[r2SCAN-L] GaBP₂ (space group #65): calculated band gap = 0.53 eV
[rVV10] Zr₃NbTe₈ (space group #166): calculated band gap = 0.00 eV
[DFT-PBEsol] CrNi₄ (001) surface (space group #87), 6.9 Å thick film: calculated band gap = 0.00 eV
[HSEsol] Nb₄AuSiC₂ (space group #187): calculated band gap = 0.00 eV